| Compound | Case | Functional | Remark | Apparent barrier (transition state vs. separated reactants) [eV] | ΔE‡ (from the adsorbed state) [eV] |
|---|---|---|---|---|---|
| amorphous SiO₂ surface with an OH density of 4.1 nm⁻² | reaction [CH3O3S]* + Ru(EtCp)2 → EtCp* + [CH3O3S]Ru(EtCp) (Ru(EtCp)2 = bis(ethylcyclopentadienyl)ruthenium) at a full inhibitor layer of methanesulfonic acid (bound by MeSO3H + OH* → CH3SO3* + H2O; 3.4 per nm²), less one molecule per cell,, 1.45 nm² cell | rev-vdW-DF2//r2SCAN+rVV10 | not checked against measurements; from a constrained structure, not a true saddle; one patch of a glass that a learned potential made; the constraint may raise the top; the slab has a lower form | 2.93 | 3.72 |